Relaxed structures from a DFT study of C at the Σ5 (310)[001] symmetric tilt grain boundary in fcc Au

They can include metastable forms and reference structures, such as a clean host or a free molecule. Learned potentials proposed many of the starting structures, and made any amorphous part.

A periodic cell (Au74C), relaxed in r2SCAN with the first 13 atoms held:
75
Lattice="4.1245 6.5214 0 -4.1245 6.5214 0 0 0 24.7819" pbc="T T T"
Au 1.026 4.708 0.21
Au -3.099 6.746 0.444
Au -0.873 2.308 0.667
Au -1.187 8.827 0.663
Au 1.033 7.198 1.321
Au -1.129 5.269 1.932
Au 3.186 5.262 1.931
Au -1.05 7.106 22.863
Au 3.113 7.107 22.861
Au 1.032 2.493 23.344
Au 1.032 8.75 23.654
Au -1.59 4.627 24.039
Au -0.486 11.145 24.031
Au 1.025 9.781 2.409
Au 1.033 3.172 2.578
Au -1.056 7.773 3.245
Au 3.113 7.769 3.253
Au -3.102 5.818 3.84
Au 1.033 5.799 3.847
Au -1.062 3.838 4.453
Au -1.022 10.358 4.489
Au 1.007 8.407 5.145
Au 1.041 1.876 5.159
Au -1.037 6.404 5.782
Au 3.088 6.423 5.804
Au 1.015 4.448 6.425
Au 1.011 10.966 6.454
Au -1.045 2.508 7.029
Au -1.032 8.998 7.152
Au -3.035 7.037 7.729
Au 0.965 7.043 7.74
Au 3.061 5.065 8.334
Au -1.048 5.032 8.369
Au 1.04 3.084 9.112
Au 1.016 9.579 9.133
Au 3.113 7.627 9.473
Au -1.117 7.696 9.856
Au 0.956 5.637 10.354
Au -3.032 5.702 10.354
Au -0.998 10.565 10.93
Au -1.047 3.766 11.036
C -0.111 6.963 11.632
Au 0.435 1.467 11.778
Au 1.755 7.933 11.839
Au -1.078 8.515 12.716
Au 0.992 10.592 12.929
Au 1.146 4.027 12.978
Au -0.933 5.809 13.245
Au 3.162 6.058 13.531
Au -3.177 8.008 14.484
Au 1.144 8.025 14.499
Au -1.004 3.507 14.891
Au -1.003 10.048 15.041
Au -2.989 5.408 15.522
Au 1.03 5.415 15.572
Au 3.123 7.292 16.325
Au -1.006 7.353 16.268
Au 1.043 2.793 16.98
Au 1.06 9.33 16.952
Au -0.993 4.725 17.56
Au -1.021 11.239 17.6
Au -3.063 6.633 18.2
Au 1.04 6.666 18.222
Au -1.029 2.088 18.898
Au -1.001 8.614 18.914
Au 1.058 10.514 19.497
Au 1.037 4.027 19.582
Au -0.963 5.977 20.163
Au 3.041 5.979 20.161
Au -3.087 7.946 20.75
Au 1.037 7.912 20.909
Au -1.06 3.307 21.573
Au -0.993 9.831 21.571
Au -3.092 5.37 21.886
Au 1.032 5.251 22.232

A periodic cell (Au73C), relaxed in r2SCAN with the first 13 atoms held:
74
Lattice="4.1245 6.5214 0 -4.1245 6.5214 0 0 0 24.7819" pbc="T T T"
Au 1.026 4.708 0.21
Au -3.099 6.746 0.444
Au -0.873 2.308 0.667
Au -1.187 8.827 0.663
Au 1.033 7.198 1.321
Au -1.129 5.269 1.932
Au 3.186 5.262 1.931
Au -1.05 7.106 22.863
Au 3.113 7.107 22.861
Au 1.032 2.493 23.344
Au 1.032 8.75 23.654
Au -1.59 4.627 24.039
Au -0.486 11.145 24.031
Au 1.015 9.786 2.462
Au 1.024 3.226 2.596
Au -1.056 7.832 3.275
Au 3.084 7.83 3.28
Au -3.105 5.909 3.841
Au 1.011 5.879 3.886
Au -1.087 3.943 4.513
Au -1.032 10.469 4.517
Au 1.008 2.021 5.171
Au 1.002 8.516 5.255
Au -1.029 6.571 5.84
Au 3.047 6.582 5.87
Au 1.025 4.627 6.492
Au 0.973 11.141 6.478
Au -1.039 2.709 7.159
Au -1.054 9.239 7.212
Au -3.08 7.253 7.711
Au 0.917 7.285 7.965
Au -1.085 5.321 8.415
Au 3.162 5.348 8.523
Au 1.088 3.567 9.249
Au 1.059 9.926 9.177
C 1.986 6.662 9.656
Au -0.693 1.605 9.769
Au -1.29 7.864 9.78
Au -1.072 4.312 10.986
Au -0.888 10.713 11.031
Au 0.931 6.46 11.395
Au -3.068 6.43 11.504
Au -1.015 1.83 12.449
Au -1.016 8.341 12.45
Au 1.067 3.81 12.863
Au 1.082 10.326 12.971
Au -0.96 5.744 13.509
Au 3.118 5.732 13.507
Au -3.078 7.688 14.286
Au 1.064 7.684 14.281
Au -0.996 3.2 14.936
Au -1.017 9.717 14.937
Au 1.062 5.131 15.548
Au -3.065 5.142 15.582
Au -1.017 7.091 16.209
Au 3.116 7.087 16.218
Au 1.049 2.536 16.891
Au 1.049 9.063 16.867
Au -0.998 4.511 17.529
Au -1.025 11.035 17.532
Au -3.077 6.471 18.207
Au 1.042 6.493 18.177
Au -1.032 1.927 18.856
Au -1.002 8.445 18.858
Au 1.045 3.89 19.518
Au 1.045 10.365 19.459
Au -0.954 5.846 20.138
Au 3.033 5.854 20.133
Au -3.085 7.869 20.746
Au 1.037 7.819 20.891
Au -1.06 3.247 21.545
Au -0.994 9.77 21.544
Au -3.091 5.306 21.859
Au 1.037 5.214 22.214

A periodic cell (Au73C), relaxed in r2SCAN with the first 13 atoms held:
74
Lattice="4.1245 6.5214 0 -4.1245 6.5214 0 0 0 24.7819" pbc="T T T"
Au 1.026 4.708 0.21
Au -3.099 6.746 0.444
Au -0.873 2.308 0.667
Au -1.187 8.827 0.663
Au 1.033 7.198 1.321
Au -1.129 5.269 1.932
Au 3.186 5.262 1.931
Au -1.05 7.106 22.863
Au 3.113 7.107 22.861
Au 1.032 2.493 23.344
Au 1.032 8.75 23.654
Au -1.59 4.627 24.039
Au -0.486 11.145 24.031
Au 1.027 9.769 2.437
Au 1.02 3.172 2.598
Au -1.072 7.761 3.272
Au 3.098 7.764 3.273
Au -3.105 5.803 3.871
Au 1.012 5.788 3.872
Au -1.077 3.827 4.507
Au -1.026 10.35 4.488
Au 0.994 1.858 5.197
Au 1.01 8.387 5.197
Au -1.052 6.405 5.848
Au 3.055 6.383 5.835
Au 0.984 4.432 6.478
Au 1.001 10.942 6.496
Au -1.066 9.015 7.101
Au -1.069 2.431 7.186
Au -3.19 6.999 7.811
Au 1.042 6.997 7.807
Au -1.107 4.996 8.425
Au 3.077 5.04 8.465
Au 1.006 3.064 9.088
Au 1.003 9.571 9.173
Au -1.073 7.575 9.575
Au 2.891 7.559 9.993
Au 0.914 5.61 10.435
Au -3.001 5.609 10.562
Au -0.994 3.659 11.085
Au -1.015 10.357 11.122
C -0.131 0.372 11.625
Au 0.566 8.076 11.724
Au -2.783 8.34 11.674
Au 1.029 4.333 12.961
Au 1.154 10.644 12.985
Au -0.98 6.326 13.434
Au 3.131 6.357 13.399
Au -3.005 8.183 14.377
Au 1.115 8.165 14.369
Au -0.962 10.134 14.825
Au -0.934 3.604 14.875
Au -3.005 5.516 15.492
Au 1.15 5.545 15.498
Au -0.957 7.432 16.226
Au 3.184 7.438 16.227
Au 1.1 2.906 16.901
Au 1.103 9.419 16.872
Au -0.948 4.811 17.527
Au -0.964 11.329 17.505
Au -3.028 6.72 18.16
Au 1.085 6.747 18.171
Au -0.966 8.678 18.847
Au -0.989 2.156 18.853
Au 1.08 10.575 19.447
Au 1.085 4.087 19.523
Au -0.936 6.024 20.148
Au 3.072 6.033 20.12
Au -3.058 7.99 20.723
Au 1.061 7.95 20.884
Au -1.035 3.335 21.546
Au -0.979 9.847 21.544
Au -3.088 5.384 21.868
Au 1.05 5.256 22.209

A periodic cell (Au74), relaxed in r2SCAN with the first 13 atoms held:
74
Lattice="4.1245 6.5214 0 -4.1245 6.5214 0 0 0 24.7819" pbc="T T T"
Au 1.026 4.708 0.21
Au -3.099 6.746 0.444
Au -0.873 2.308 0.667
Au -1.187 8.827 0.663
Au 1.033 7.198 1.321
Au -1.129 5.269 1.932
Au 3.186 5.262 1.931
Au -1.05 7.106 22.863
Au 3.113 7.107 22.861
Au 1.032 2.493 23.344
Au 1.032 8.75 23.654
Au -1.59 4.627 24.039
Au -0.486 11.145 24.031
Au 1.035 9.785 2.439
Au 1.028 3.206 2.595
Au -1.051 7.8 3.261
Au 3.112 7.799 3.259
Au -3.092 5.861 3.848
Au 1.024 5.845 3.873
Au -1.05 3.905 4.507
Au -1.012 10.424 4.479
Au 1.02 1.945 5.173
Au 1.039 8.482 5.171
Au -1.032 6.516 5.828
Au 3.092 6.488 5.822
Au 1.041 4.554 6.48
Au 1.019 11.07 6.492
Au -1.03 2.604 7.144
Au -1.035 9.174 7.074
Au -3.16 7.167 7.756
Au 1.097 7.169 7.761
Au -1.033 5.176 8.356
Au 3.094 5.219 8.508
Au 1.063 3.283 9.148
Au 0.999 9.798 9.162
Au -1.032 7.75 9.471
Au 3.096 7.844 9.827
Au -3.073 5.972 10.466
Au 1.011 5.972 10.467
Au -1.029 4.06 10.937
Au -1.031 10.854 11.257
Au -2.546 8.462 11.631
Au 0.477 8.458 11.639
Au -1.035 1.857 12.592
Au -1.033 6.345 12.821
Au 0.869 4.264 13.043
Au 1.192 10.788 13.043
Au 3.094 5.892 13.708
Au -2.999 7.83 14.313
Au 0.933 7.818 14.316
Au -1.033 9.827 14.817
Au -1.028 3.363 14.977
Au -3.069 5.292 15.645
Au 1.01 5.287 15.644
Au -1.035 7.234 16.238
Au 3.096 7.245 16.259
Au 1.048 2.664 16.895
Au 1.013 9.186 16.864
Au -1.02 4.621 17.563
Au -1.039 11.127 17.556
Au -3.095 6.572 18.217
Au 1.033 6.597 18.21
Au -1.042 2.008 18.871
Au -1.018 8.537 18.887
Au 1.026 3.955 19.538
Au 1.038 10.435 19.46
Au -0.967 5.913 20.155
Au 3.027 5.91 20.151
Au -3.094 7.907 20.753
Au 1.031 7.863 20.898
Au -1.064 3.276 21.555
Au -0.998 9.8 21.555
Au -3.094 5.329 21.867
Au 1.034 5.231 22.224

A periodic cell (Au74C), relaxed in r2SCAN with the first 13 atoms held:
75
Lattice="4.1245 6.5214 0 -4.1245 6.5214 0 0 0 24.7819" pbc="T T T"
Au 1.026 4.708 0.21
Au -3.099 6.746 0.444
Au -0.873 2.308 0.667
Au -1.187 8.827 0.663
Au 1.033 7.198 1.321
Au -1.129 5.269 1.932
Au 3.186 5.262 1.931
Au -1.05 7.106 22.863
Au 3.113 7.107 22.861
Au 1.032 2.493 23.344
Au 1.032 8.75 23.654
Au -1.59 4.627 24.039
Au -0.486 11.145 24.031
Au 1.019 9.79 2.403
Au 1.024 3.195 2.578
Au -1.074 7.792 3.238
Au 3.101 7.79 3.252
Au -3.116 5.851 3.831
Au 1.015 5.835 3.85
Au -1.082 3.88 4.45
Au -1.04 10.404 4.483
Au 1.015 1.927 5.15
Au 0.984 8.461 5.129
Au -1.069 6.467 5.781
Au 3.05 6.478 5.806
Au 0.987 4.525 6.428
Au 0.976 11.037 6.454
Au -1.08 2.588 7.019
Au -1.078 9.107 7.109
Au -3.112 7.126 7.707
Au 0.923 7.154 7.731
Au -1.091 5.124 8.348
Au 3.008 5.173 8.378
Au 0.994 3.246 9.103
Au 0.924 9.698 9.152
Au 3.03 7.765 9.474
Au -1.172 7.847 9.719
Au -3.022 5.786 10.32
Au 0.81 5.839 10.351
Au -1.077 3.845 11.032
Au -1.064 10.799 11.039
Au 0.574 1.609 11.617
Au 1.982 7.921 12.012
C 0.193 6.849 12.062
Au -0.98 8.491 12.507
Au 1.051 10.551 12.956
Au 1.164 3.936 13.071
Au -0.9 5.776 13.48
Au 3.209 5.924 13.603
Au -3.062 7.815 14.365
Au 1.144 7.876 14.586
Au -0.947 3.302 14.912
Au -0.936 9.862 15.025
Au -2.938 5.25 15.569
Au 1.103 5.252 15.648
Au -0.988 7.22 16.309
Au 3.222 7.187 16.314
Au 1.092 2.657 16.95
Au 1.103 9.219 16.994
Au -0.947 4.611 17.589
Au -0.977 11.136 17.598
Au -3.028 6.534 18.24
Au 1.086 6.585 18.229
Au -0.986 2.006 18.905
Au -0.977 8.534 18.924
Au 1.086 10.441 19.519
Au 1.071 3.958 19.573
Au -0.928 5.913 20.179
Au 3.058 5.917 20.165
Au -3.064 7.907 20.766
Au 1.059 7.866 20.913
Au -1.047 3.281 21.577
Au -0.976 9.801 21.575
Au -3.084 5.346 21.886
Au 1.045 5.234 22.236

A periodic cell (Au74C), relaxed in r2SCAN with the first 13 atoms held:
75
Lattice="4.1245 6.5214 0 -4.1245 6.5214 0 0 0 24.7819" pbc="T T T"
Au 1.026 4.708 0.21
Au -3.099 6.746 0.444
Au -0.873 2.308 0.667
Au -1.187 8.827 0.663
Au 1.033 7.198 1.321
Au -1.129 5.269 1.932
Au 3.186 5.262 1.931
Au -1.05 7.106 22.863
Au 3.113 7.107 22.861
Au 1.032 2.493 23.344
Au 1.032 8.75 23.654
Au -1.59 4.627 24.039
Au -0.486 11.145 24.031
Au 1.026 9.792 2.4
Au 1.036 3.194 2.575
Au -1.053 7.793 3.245
Au 3.112 7.79 3.249
Au -3.1 5.856 3.837
Au 1.035 5.836 3.853
Au -1.054 3.891 4.449
Au -1.018 10.411 4.477
Au 1.033 1.939 5.139
Au 1.022 8.472 5.122
Au -1.029 6.471 5.783
Au 3.091 6.485 5.82
Au 1.026 4.535 6.442
Au 1.017 11.056 6.458
Au -1.048 2.616 7.017
Au -1.024 9.117 7.083
Au 0.99 7.15 7.72
Au -3.038 7.155 7.691
Au 3.072 5.123 8.392
Au -1.026 5.158 8.389
Au 1.01 3.239 9.13
Au 1.077 9.752 9.158
Au 3.13 7.744 9.439
Au -1.076 7.905 9.667
Au -3.045 5.859 10.325
Au 1.022 5.721 10.433
Au -0.946 10.665 11.091
Au -1.068 4.064 11.162
C 0.136 7.371 11.234
Au 0.575 1.691 11.657
Au 1.966 8.079 11.884
Au -0.974 8.319 12.664
Au 1.106 4.06 13.042
Au 1.017 10.561 13.058
Au 3.15 5.984 13.513
Au -1.016 5.781 13.731
Au -3.127 7.815 14.381
Au 1.091 7.791 14.494
Au -1.015 3.244 14.918
Au -1.041 9.852 15.002
Au -3.102 5.235 15.662
Au 1.048 5.229 15.67
Au -1.05 7.211 16.321
Au 3.128 7.192 16.303
Au 1.026 2.641 16.969
Au 1.036 9.18 16.952
Au -1.017 4.588 17.592
Au -1.042 11.116 17.608
Au 1.032 6.569 18.237
Au -3.091 6.531 18.256
Au -1.044 1.991 18.911
Au -1.016 8.513 18.921
Au 1.037 10.421 19.509
Au 1.03 3.944 19.579
Au -0.964 5.901 20.177
Au 3.025 5.903 20.174
Au -3.095 7.899 20.771
Au 1.03 7.856 20.917
Au -1.067 3.275 21.576
Au -0.995 9.796 21.573
Au -3.095 5.334 21.883
Au 1.031 5.231 22.237

A periodic cell (Au73C), relaxed in r2SCAN with the first 13 atoms held:
74
Lattice="4.1245 6.5214 0 -4.1245 6.5214 0 0 0 24.7819" pbc="T T T"
Au 1.026 4.708 0.21
Au -3.099 6.746 0.444
Au -0.873 2.308 0.667
Au -1.187 8.827 0.663
Au 1.033 7.198 1.321
Au -1.129 5.269 1.932
Au 3.186 5.262 1.931
Au -1.05 7.106 22.863
Au 3.113 7.107 22.861
Au 1.032 2.493 23.344
Au 1.032 8.75 23.654
Au -1.59 4.627 24.039
Au -0.486 11.145 24.031
Au 1.034 9.797 2.426
Au 1.039 3.233 2.598
Au -1.046 7.835 3.263
Au 3.129 7.835 3.254
Au -3.085 5.908 3.837
Au 1.038 5.901 3.865
Au -1.034 3.964 4.487
Au -1.001 10.485 4.488
Au 1.053 2.011 5.191
Au 1.046 8.566 5.157
Au -1.014 6.602 5.84
Au 3.123 6.608 5.815
Au 1.051 4.67 6.448
Au 1.062 11.199 6.47
Au -1.008 2.749 7.09
Au -1.005 9.279 7.111
Au 1.055 7.309 7.741
Au -3.03 7.294 7.84
Au 3.138 5.405 8.388
Au -0.993 5.378 8.474
Au 1.029 3.376 9.043
Au 1.09 10.035 9.089
Au 3.09 8.006 9.644
Au -0.899 8.003 9.703
Au 1.122 6.131 10.416
Au -2.893 6.179 10.611
Au -1.092 10.616 10.838
Au -0.772 4.195 11.103
Au 1.112 9.092 11.729
Au -0.255 1.359 12.231
Au -1.527 8.254 12.381
Au 1.414 4.867 12.919
Au 0.132 11.676 13.054
C 2.312 8.629 13.319
Au -1.248 5.668 13.48
Au 0.884 7.477 14.225
Au -3.081 7.643 14.584
Au -0.999 3.212 14.83
Au -1.096 9.753 14.79
Au -3.132 5.045 15.684
Au 0.982 5.066 15.652
Au -1.018 7.045 16.303
Au 3.028 7.04 16.282
Au 0.999 8.988 16.827
Au 1.018 2.51 16.991
Au -1.053 10.962 17.545
Au -1.056 4.42 17.563
Au -3.107 6.434 18.246
Au 1.014 6.442 18.227
Au -1.075 1.888 18.903
Au -1.019 8.409 18.905
Au 1.01 10.325 19.468
Au 1.023 3.863 19.567
Au 3.018 5.816 20.149
Au -0.978 5.816 20.153
Au -3.11 7.841 20.768
Au 1.025 7.786 20.912
Au -1.079 3.234 21.566
Au -0.999 9.748 21.559
Au -3.1 5.284 21.865
Au 1.028 5.206 22.231

A periodic cell (Au74), relaxed in r2SCAN with the first 13 atoms held:
74
Lattice="4.1245 6.5214 0 -4.1245 6.5214 0 0 0 24.7819" pbc="T T T"
Au 1.026 4.708 0.21
Au -3.099 6.746 0.444
Au -0.873 2.308 0.667
Au -1.187 8.827 0.663
Au 1.033 7.198 1.321
Au -1.129 5.269 1.932
Au 3.186 5.262 1.931
Au -1.05 7.106 22.863
Au 3.113 7.107 22.861
Au 1.032 2.493 23.344
Au 1.032 8.75 23.654
Au -1.59 4.627 24.039
Au -0.486 11.145 24.031
Au 1.031 9.787 2.441
Au 1.032 3.216 2.594
Au -1.053 7.81 3.259
Au 3.116 7.808 3.258
Au -3.094 5.874 3.843
Au 1.029 5.858 3.869
Au -1.052 3.913 4.499
Au -1.012 10.433 4.499
Au 1.029 1.964 5.176
Au 1.03 8.501 5.175
Au -1.033 6.535 5.819
Au 3.092 6.534 5.818
Au 1.029 4.567 6.462
Au 1.03 11.102 6.466
Au -1.013 2.634 7.138
Au -1.053 9.157 7.14
Au -3.095 7.195 7.801
Au 1.029 7.21 7.765
Au -1.057 5.259 8.378
Au 3.113 5.257 8.374
Au 1.03 9.846 9.051
Au 1.027 3.281 9.201
Au -1.119 7.807 9.708
Au 3.176 7.804 9.704
Au 1.029 5.875 10.314
Au -1.199 4.26 10.975
Au -0.872 10.772 10.968
Au -3.101 6.339 11.171
Au 1.031 8.357 11.448
Au -0.472 1.951 12.374
Au -1.595 8.466 12.378
Au 1.029 4.356 12.759
Au 1.024 10.602 13.074
Au -1.058 5.992 13.565
Au 3.11 5.999 13.559
Au 1.021 7.871 14.21
Au -3.098 7.779 14.554
Au -0.998 3.307 14.859
Au -1.076 9.831 14.859
Au 1.025 5.246 15.517
Au -3.097 5.203 15.667
Au -0.977 7.205 16.278
Au 3.029 7.202 16.271
Au 1.028 9.154 16.861
Au 1.027 2.673 16.967
Au -1.011 4.586 17.538
Au -1.058 11.107 17.533
Au -3.097 6.548 18.21
Au 1.028 6.548 18.21
Au -1.058 1.99 18.883
Au -1.011 8.511 18.886
Au 1.029 10.425 19.454
Au 1.026 3.945 19.561
Au 3.031 5.893 20.145
Au -0.972 5.897 20.152
Au -3.097 7.894 20.751
Au 1.032 7.849 20.902
Au -1.07 3.269 21.558
Au -0.995 9.788 21.552
Au -3.096 5.321 21.868
Au 1.033 5.227 22.225

A periodic cell (Au73C), relaxed in r2SCAN with the first 13 atoms held:
74
Lattice="4.1245 6.5214 0 -4.1245 6.5214 0 0 0 24.7819" pbc="T T T"
Au 1.026 4.708 0.21
Au -3.099 6.746 0.444
Au -0.873 2.308 0.667
Au -1.187 8.827 0.663
Au 1.033 7.198 1.321
Au -1.129 5.269 1.932
Au 3.186 5.262 1.931
Au -1.05 7.106 22.863
Au 3.113 7.107 22.861
Au 1.032 2.493 23.344
Au 1.032 8.75 23.654
Au -1.59 4.627 24.039
Au -0.486 11.145 24.031
Au 1.013 9.787 2.434
Au 1.004 3.194 2.596
Au -1.09 7.804 3.26
Au 3.067 7.8 3.276
Au -3.136 5.866 3.839
Au 0.989 5.838 3.875
Au -1.099 3.89 4.495
Au -1.082 10.42 4.495
Au 0.943 1.947 5.201
Au 0.958 8.486 5.184
Au -1.103 6.498 5.79
Au 2.996 6.501 5.846
Au 0.928 11.085 6.434
Au 0.952 4.55 6.513
Au -1.172 9.14 7.094
Au -1.143 2.558 7.181
Au -3.255 7.169 7.801
Au 0.948 7.153 7.82
Au -1.146 5.177 8.334
Au 2.945 5.337 8.478
Au 0.867 9.717 8.975
Au 0.766 3.239 9.167
Au -1.167 7.762 9.563
Au -3.07 5.642 10.368
Au -0.104 5.404 10.941
Au -1.181 10.413 10.856
Au 2.468 6.623 11.009
Au -1.433 3.006 11.125
Au 0.923 1.606 11.542
C 1.553 8.102 12.113
Au -0.519 8.065 12.211
Au 0.92 10.766 12.831
Au 1.188 4.001 13.015
Au -0.967 5.754 13.664
Au 3.272 6.048 13.693
Au 1.425 8.03 14.207
Au -2.853 7.861 14.265
Au -0.872 9.819 14.873
Au -0.746 3.309 14.975
Au -2.954 5.244 15.61
Au 1.198 5.331 15.581
Au -0.852 7.221 16.214
Au 3.263 7.258 16.297
Au 1.161 9.165 16.837
Au 1.23 2.642 16.928
Au -0.912 11.138 17.537
Au -0.897 4.617 17.56
Au -2.972 6.549 18.219
Au 1.136 6.579 18.203
Au -0.943 2.015 18.877
Au -0.904 8.52 18.88
Au 1.121 3.954 19.53
Au 1.123 10.428 19.454
Au 3.095 5.919 20.14
Au -0.899 5.903 20.165
Au -3.024 7.907 20.752
Au 1.086 7.866 20.898
Au -1.023 3.281 21.554
Au -0.961 9.797 21.553
Au -3.074 5.327 21.865
Au 1.059 5.226 22.219

A periodic cell (Au73C), relaxed in r2SCAN with the first 13 atoms held:
74
Lattice="4.1245 6.5214 0 -4.1245 6.5214 0 0 0 24.7819" pbc="T T T"
Au 1.026 4.708 0.21
Au -3.099 6.746 0.444
Au -0.873 2.308 0.667
Au -1.187 8.827 0.663
Au 1.033 7.198 1.321
Au -1.129 5.269 1.932
Au 3.186 5.262 1.931
Au -1.05 7.106 22.863
Au 3.113 7.107 22.861
Au 1.032 2.493 23.344
Au 1.032 8.75 23.654
Au -1.59 4.627 24.039
Au -0.486 11.145 24.031
Au 1.041 9.765 2.451
Au 1.046 3.175 2.592
Au -1.049 7.768 3.269
Au 3.153 7.759 3.255
Au 1.045 5.806 3.847
Au -3.079 5.798 3.877
Au -1.026 3.838 4.487
Au -0.981 10.365 4.494
Au 1.051 1.855 5.195
Au 1.082 8.39 5.161
Au -0.99 6.419 5.846
Au 3.129 6.433 5.839
Au 1.048 4.434 6.419
Au 1.102 10.968 6.5
Au -0.984 9.033 7.078
Au -0.965 2.51 7.151
Au -2.967 7.008 7.835
Au 1.054 7.09 7.791
Au 3.055 5.002 8.314
Au -0.88 5.075 8.456
Au 1.157 9.833 9.174
Au 3.138 7.514 9.647
C -3.004 7.821 9.803
Au -0.893 8.069 9.776
Au 0.926 3.365 9.93
Au 0.902 6.052 10.552
Au -0.808 11.116 11.02
Au -1.322 4.486 11.197
Au -3.079 6.739 11.588
Au 1.553 8.478 11.654
Au -1.185 8.725 12.494
Au 0.945 4.233 12.898
Au 0.868 10.767 13.185
Au 2.895 6.333 13.326
Au -1.114 6.123 13.621
Au 0.838 1.535 14.229
Au 0.932 8.086 14.329
Au -1.089 3.501 14.869
Au -1.197 10.049 14.977
Au 0.945 5.468 15.525
Au -3.197 5.485 15.661
Au 2.997 7.389 16.181
Au -1.125 7.388 16.255
Au 0.922 2.794 16.887
Au 0.955 9.355 16.879
Au -1.077 4.755 17.544
Au 2.977 4.756 17.536
Au -3.172 6.693 18.213
Au 0.977 6.713 18.187
Au -1.112 2.112 18.859
Au -1.077 8.638 18.865
Au 0.974 4.042 19.53
Au 0.978 10.535 19.458
Au -1.004 6.003 20.143
Au 2.991 5.979 20.144
Au -3.138 7.969 20.743
Au 1.005 7.924 20.897
Au -1.026 9.838 21.543
Au -1.085 3.317 21.554
Au -3.105 5.373 21.87
Au 1.018 5.253 22.215

A periodic cell (Au74), relaxed in r2SCAN with the first 13 atoms held:
74
Lattice="4.1245 6.5214 0 -4.1245 6.5214 0 0 0 24.7819" pbc="T T T"
Au 1.026 4.708 0.21
Au -3.099 6.746 0.444
Au -0.873 2.308 0.667
Au -1.187 8.827 0.663
Au 1.033 7.198 1.321
Au -1.129 5.269 1.932
Au 3.186 5.262 1.931
Au -1.05 7.106 22.863
Au 3.113 7.107 22.861
Au 1.032 2.493 23.344
Au 1.032 8.75 23.654
Au -1.59 4.627 24.039
Au -0.486 11.145 24.031
Au 1.031 9.809 2.461
Au 1.032 3.254 2.592
Au -1.03 7.878 3.27
Au 3.089 7.874 3.268
Au -3.097 5.987 3.78
Au 1.026 5.942 3.884
Au -1.03 4.009 4.512
Au -1.04 10.53 4.518
Au 1.025 2.097 5.166
Au 1.026 8.645 5.237
Au -0.977 6.705 5.838
Au 3.026 6.7 5.834
Au 1.029 11.272 6.327
Au 1.021 4.742 6.485
Au -1.016 2.893 7.267
Au -1.065 9.42 7.273
Au -3.106 7.271 7.602
Au 1.021 7.636 7.942
Au -0.884 5.676 8.492
Au 2.919 5.674 8.494
Au 1.017 10.634 8.998
Au 1.016 3.82 9.222
Au -0.478 1.518 9.766
Au -1.61 8.041 9.767
Au 1.018 8.483 10.62
Au -1.101 4.234 11.009
Au -0.994 10.748 11.009
Au -3.11 6.259 11.483
Au 1.019 6.014 11.684
Au -1.014 1.623 12.454
Au -1.075 8.14 12.456
Au 1.017 3.559 12.946
Au 1.017 10.171 12.992
Au -1.069 5.569 13.621
Au 3.108 5.571 13.618
Au -3.105 7.553 14.319
Au 1.018 7.553 14.328
Au -1.039 3.033 14.975
Au -1.046 9.555 14.973
Au -3.103 4.997 15.615
Au 1.02 4.991 15.587
Au -1.047 6.968 16.257
Au 3.089 6.967 16.251
Au 1.021 2.425 16.938
Au 1.022 8.947 16.909
Au -1.029 4.408 17.565
Au -1.051 10.929 17.559
Au -3.102 6.376 18.231
Au 1.024 6.396 18.201
Au -1.055 1.844 18.884
Au -1.023 8.366 18.884
Au 1.023 3.828 19.546
Au 1.025 10.296 19.483
Au -0.966 5.794 20.157
Au 3.019 5.79 20.151
Au -3.099 7.823 20.762
Au 1.028 7.771 20.903
Au -1.072 3.216 21.563
Au -0.998 9.736 21.555
Au -3.097 5.276 21.865
Au 1.032 5.199 22.229

A periodic cell (Au73C), relaxed in r2SCAN with the first 13 atoms held:
74
Lattice="4.1245 6.5214 0 -4.1245 6.5214 0 0 0 24.7819" pbc="T T T"
Au 1.026 4.708 0.21
Au -3.099 6.746 0.444
Au -0.873 2.308 0.667
Au -1.187 8.827 0.663
Au 1.033 7.198 1.321
Au -1.129 5.269 1.932
Au 3.186 5.262 1.931
Au -1.05 7.106 22.863
Au 3.113 7.107 22.861
Au 1.032 2.493 23.344
Au 1.032 8.75 23.654
Au -1.59 4.627 24.039
Au -0.486 11.145 24.031
Au 1.02 9.784 2.451
Au 1.023 3.212 2.593
Au -1.061 7.814 3.273
Au 3.094 7.81 3.269
Au -3.109 5.879 3.846
Au 1.008 5.858 3.874
Au -1.084 3.908 4.513
Au -1.038 10.44 4.508
Au 0.996 1.985 5.182
Au 1.008 8.502 5.201
Au -1.064 6.525 5.824
Au 3.052 6.55 5.839
Au 0.973 4.567 6.461
Au 0.978 11.084 6.495
Au -1.086 2.623 7.215
Au -1.059 9.166 7.164
Au -3.099 7.192 7.749
Au 0.956 7.214 7.84
Au -1.085 5.274 8.405
Au 3.043 5.257 8.364
Au 1.012 3.393 9.195
Au 1.021 9.799 9.226
Au -1.152 7.867 9.718
Au -0.723 1.403 9.854
C 2.402 6.149 10.142
Au -1.059 4.262 10.95
Au -0.863 10.983 11.07
Au 0.789 6.523 11.326
Au -2.927 6.538 11.552
Au -0.975 8.5 12.381
Au -0.927 1.924 12.505
Au 1.097 3.944 12.893
Au 1.112 10.381 12.966
Au -0.975 5.837 13.519
Au 3.182 5.837 13.603
Au -3.006 7.793 14.317
Au 1.081 7.754 14.256
Au -0.981 9.787 14.931
Au -0.971 3.276 14.958
Au -3.027 5.211 15.604
Au 1.075 5.213 15.555
Au -0.979 7.164 16.228
Au 3.14 7.162 16.227
Au 1.08 2.606 16.908
Au 1.069 9.123 16.871
Au -0.974 4.565 17.544
Au -1.005 11.092 17.533
Au -3.056 6.519 18.212
Au 1.063 6.54 18.193
Au -1.016 1.965 18.854
Au -0.982 8.488 18.87
Au 1.061 3.924 19.529
Au 1.059 10.403 19.462
Au -0.944 5.877 20.148
Au 3.048 5.884 20.14
Au -3.078 7.891 20.745
Au 1.049 7.843 20.896
Au -1.052 3.263 21.544
Au -0.987 9.784 21.549
Au -3.086 5.322 21.865
Au 1.04 5.222 22.218
